Simulation summary

Task: estimate the MACE-MPA-0 (machine-learned potential) result for RuFeTe4 in P2/m (-1% uniaxial strain along [010]).
Answer: frequency of the lowest Γ-point optical mode (negative values denote imaginary frequencies) 90.97 1/cm

Task: estimate the PBEsol result for hafnium(III) nitride in P6<sub>3</sub>/mmc.
Answer: frequency of the lowest Γ-point optical mode (negative values denote imaginary frequencies) 131.2 1/cm

Task: estimate the PET-OMat-S (machine-learned potential) result for TaNbN<sub>2</sub> in P-6m2.
Answer: frequency of the lowest Γ-point optical mode (negative values denote imaginary frequencies) 169.4 1/cm

Task: estimate the PBEsol result for Zr<sub>2</sub>CN in P4/mmm.
Answer: frequency of the lowest Γ-point optical mode (negative values denote imaginary frequencies) 215.4 1/cm

Q: What does PBE+D3(BJ) give for MoSSe in P63mc?
A: The frequency of the lowest Γ-point optical mode (negative values denote imaginary frequencies) is 32.95 1/cm.

Q: What does MACE-MPA-0 (machine-learned potential) give for Ge2Si3C3Sn2 in R3m?
A: The frequency of the lowest Γ-point optical mode (negative values denote imaginary frequencies) is 25.74 1/cm.

Q: What does LDA give for bismuth monotelluride in Fm-3m (+1.5% biaxial strain in the (110) plane, other dimensions held)?
A: The frequency of the lowest Γ-point optical mode (negative values denote imaginary frequencies) is 95.06 1/cm.

Task: estimate the SevenNet-l3i5 (machine-learned potential) result for WMoN<sub>2</sub> in P-3m1.
Answer: frequency of the lowest Γ-point optical mode (negative values denote imaginary frequencies) -101.7 1/cm

Task: estimate the PBE result for MgO in Fm-3m (-0.8% biaxial strain in the (111) plane).
Answer: frequency of the lowest Γ-point optical mode (negative values denote imaginary frequencies) 384.6 1/cm, direction-averaged optical dielectric constant 3.147, n<sub>avg</sub> (long-wavelength limit, mean over directions) 1.774 and birefringence (n<sub>e</sub> − n<sub>o</sub>) 0.005
Measurements on unstrained MgO (Fm-3m) find an electronic permittivity of 2.95 (table mostly at 300 K) and a refractive index of 1.74 (at 589 nm).

Q: What does PBE give for NbMoN2 in R-3m?
A: The frequency of the lowest Γ-point optical mode (negative values denote imaginary frequencies) is 102.7 1/cm.

Q: What does PBEsol give for scheelite hafnium germanate?
A: The frequency of the lowest Γ-point optical mode (negative values denote imaginary frequencies) is 142.1 1/cm, the direction-averaged optical dielectric constant is 4.701, the n<sub>avg</sub> (long-wavelength limit, mean over directions) is 2.168 and the birefringence (n<sub>e</sub> − n<sub>o</sub>) is -0.065.

Q: What does SevenNet-0 (machine-learned potential) give for NdRuO3 in Pm-3m?
A: The frequency of the lowest Γ-point optical mode (negative values denote imaginary frequencies) is -256.5 1/cm.

Task: estimate the PET-OMAD-S (machine-learned potential) result for Sn<sub>2</sub>SiGe<sub>3</sub> in Cm.
Answer: frequency of the lowest Γ-point optical mode (negative values denote imaginary frequencies) 38.06 1/cm

Task: estimate the vdW-DF-cx result for zinc silicon nitride in P3m1 (-0.75% biaxial strain in the (0001) plane).
Answer: frequency of the lowest Γ-point optical mode (negative values denote imaginary frequencies) 161.1 1/cm

Task: estimate the MACE-MPA-0+D3(BJ) (machine-learned potential) result for CdZn<sub>3</sub>O<sub>4</sub> in P-43m.
Answer: frequency of the lowest Γ-point optical mode (negative values denote imaginary frequencies) 91.90 1/cm

Task: estimate the r2SCAN result for Ba<sub>4</sub>Zr<sub>3</sub>SnO<sub>12</sub> in P4/mmm (+2% biaxial strain in the (001) plane, other dimensions held).
Answer: frequency of the lowest Γ-point optical mode (negative values denote imaginary frequencies) 56.14 1/cm

Q: What does MACE-MPA-0 (machine-learned potential) give for MgPdO<sub>2</sub> in R-3m (on the lattice of MgNiO2)?
A: The frequency of the lowest Γ-point optical mode (negative values denote imaginary frequencies) is 120.4 1/cm.

Q: What does PBE give for Cu2InAlO4 in C2/m?
A: The frequency of the lowest Γ-point optical mode (negative values denote imaginary frequencies) is 100.1 1/cm.

Task: estimate the PET-OMAD-S (machine-learned potential) result for TiHfS<sub>4</sub> in Cmmm.
Answer: frequency of the lowest Γ-point optical mode (negative values denote imaginary frequencies) 38.88 1/cm

Task: estimate the PET-MAD-S 1.6+D3(BJ) (machine-learned potential) result for sulphotsumoite (Bi<sub>3</sub>Te<sub>2</sub>S) (-2.4% biaxial strain in the (0001) plane).
Answer: frequency of the lowest Γ-point optical mode (negative values denote imaginary frequencies) 14.30 1/cm

Task: estimate the PBEsol result for tungsten diarsenide in P6<sub>2</sub>22.
Answer: frequency of the lowest Γ-point optical mode (negative values denote imaginary frequencies) -85.56 1/cm

Q: What does PBE+D3(BJ) give for In<sub>3</sub>GaSe<sub>4</sub> in Cm (+1.2% uniaxial strain along [010])?
A: The frequency of the lowest Γ-point optical mode (negative values denote imaginary frequencies) is 40.90 1/cm.

Task: estimate the LDA result for NaBiO<sub>2</sub> in R-3m.
Answer: frequency of the lowest Γ-point optical mode (negative values denote imaginary frequencies) 109.8 1/cm

Task: estimate the PBE result for MgZnO2 in R-3m (on the lattice of MgMnO2).
Answer: frequency of the lowest Γ-point optical mode (negative values denote imaginary frequencies) 121.3 1/cm